DFT results

When hexagonal Rh₃In (#194) is calculated with PBEsol+DMFT, the largest lasting moment of a d shell in the paramagnet is 0.086 μB, the largest instantaneous moment of a d shell is 1.250 μB and the mass enhancement of the quasiparticles is 1.212.

When a Sc atom occupying a Pt lattice site in L12 FePt₃ (#221) (on 1 of 24 sublattice sites) is calculated with PBEsol+DMFT (remark: not the ground state), the largest lasting moment of a d shell in the paramagnet is 2.832 μB and the largest instantaneous moment of a d shell is 2.985 μB.

We ran PBEsol+DMFT on a S atom occupying a N lattice site in cubic Mn₃SnN (#221) (on 1 of 7 sublattice sites) and found that its largest lasting moment of a d shell in the paramagnet is 1.486 μB and its largest instantaneous moment of a d shell is 2.419 μB.

When a Cd atom occupying a Cu lattice site in tetragonal Cu₂MnGeS₄ (#121) (on 1 of 8 sublattice sites) is calculated with PBEsol+DMFT, the largest lasting moment of a d shell in the paramagnet is 4.739 μB and the largest instantaneous moment of a d shell is 4.768 μB.

We ran PBEsol+DMFT on monoclinic Co₅Ni (#6) and found that its largest lasting moment of a d shell in the paramagnet is 0.859 μB, its largest instantaneous moment of a d shell is 1.631 μB and its mass enhancement of the quasiparticles is 2.226.

When Y2Co2Ga (Cmmm) is calculated with PBEsol+DMFT, the largest lasting moment of a d shell in the paramagnet is 0.293 μB, the largest instantaneous moment of a d shell is 1.451 μB and the mass enhancement of the quasiparticles is 1.395.

When Ni substituting for Ti in half-Heusler TiPtGe (F-43m) (1 in 8) is calculated with PBEsol+DMFT, the largest lasting moment of a d shell in the paramagnet is 0.403 μB and the largest instantaneous moment of a d shell is 1.579 μB.

When tetragonal MgNi₂Ga (#123) is calculated with PBEsol+DMFT, the largest lasting moment of a d shell in the paramagnet is 0.067 μB, the largest instantaneous moment of a d shell is 0.918 μB and the mass enhancement of the quasiparticles is 1.247.

We ran PBEsol+DMFT on ZrFeRhGa (F-43m) and found that its largest lasting moment of a d shell in the paramagnet is 0.204 μB, its largest instantaneous moment of a d shell is 1.726 μB and its mass enhancement of the quasiparticles is 1.454.

When monoclinic Fe₅Ni₇ (#12) is calculated with PBEsol+DMFT, the largest lasting moment of a d shell in the paramagnet is 2.164 μB and the largest instantaneous moment of a d shell is 2.537 μB.

We ran PBEsol+DMFT on tetragonal CrFePd₆ (#123) and found that its largest lasting moment of a d shell in the paramagnet is 4.237 μB and its largest instantaneous moment of a d shell is 4.342 μB.

When orthorhombic Rb₂NiS₂ (#71) is calculated with PBEsol+DMFT, the largest lasting moment of a d shell in the paramagnet is 0.000 μB and the largest instantaneous moment of a d shell is 0.897 μB.

When Sr2CuO3 (Immm) is calculated with PBEsol+DMFT, the largest lasting moment of a d shell in the paramagnet is 0.137 μB and the largest instantaneous moment of a d shell is 0.759 μB.

We ran PBEsol+DMFT on a Bi atom occupying a Mn lattice site in cubic K₂MnH₆ (#225) (on 1 of 4 sublattice sites) and found that its largest lasting moment of a d shell in the paramagnet is 3.287 μB and its largest instantaneous moment of a d shell is 3.454 μB.

When a Sb atom occupying a Sn lattice site in monoclinic Na₂CoSnO₄ (#10) (on 1 of 4 sublattice sites) is calculated with PBEsol+DMFT, the largest lasting moment of a d shell in the paramagnet is 2.896 μB and the largest instantaneous moment of a d shell is 2.916 μB.

When the (001) surface plane of tetragonal Mo₂VO₆ (#136) (4.2 Å thin film) is calculated with PBEsol+DMFT, the largest lasting moment of a d shell in the paramagnet is 2.889 μB and the largest instantaneous moment of a d shell is 2.984 μB.

We ran PBEsol+DMFT on hexagonal VMo₂NbSe₈ (#187) and found that its largest lasting moment of a d shell in the paramagnet is 0.692 μB and its largest instantaneous moment of a d shell is 1.918 μB.

We ran PBEsol+DMFT on Mn2Fe2Co3 (Imm2) and found that its largest lasting moment of a d shell in the paramagnet is 0.779 μB, its largest instantaneous moment of a d shell is 2.200 μB and its mass enhancement of the quasiparticles is 1.868.

We ran PBEsol+DMFT on orthorhombic Rh₂Sb (#62) and found that its largest lasting moment of a d shell in the paramagnet is 0.095 μB, its largest instantaneous moment of a d shell is 1.173 μB and its mass enhancement of the quasiparticles is 1.165.

We ran PBEsol+DMFT on a neutral Ti vacancy (next to 8 Fe) in Ti3MnFe2 (P4/mmm) (24-atom cell) and found that its largest lasting moment of a d shell in the paramagnet is 0.605 μB and its largest instantaneous moment of a d shell is 2.003 μB.

We ran PBEsol+DMFT on tetragonal Hf₄CrN₄ (#87) and found that its largest lasting moment of a d shell in the paramagnet is 0.926 μB, its largest instantaneous moment of a d shell is 2.191 μB and its mass enhancement of the quasiparticles is 1.837.

When Si substituting for As (next to 3 Hf and 3 Mn) in MnHfAs2 (P-3m1) (1 in 16) is calculated with PBEsol+DMFT, the largest lasting moment of a d shell in the paramagnet is 3.738 μB and the largest instantaneous moment of a d shell is 3.864 μB.

We ran PBEsol+DMFT on a (100)-oriented film of Sc₄TiAs₅ (approximately 8 Å thick, {310} in cubic notation, with hafnium replacing the outermost scandium) and found that its largest lasting moment of a d shell in the paramagnet is 0.216 μB, its largest instantaneous moment of a d shell is 1.606 μB and its mass enhancement of the quasiparticles is 1.104.

When a neutral Mn vacancy in Li2MnF5 (C2/c) (32-atom cell) is calculated with PBEsol+DMFT, the largest lasting moment of a d shell in the paramagnet is 2.950 μB and the largest instantaneous moment of a d shell is 3.104 μB.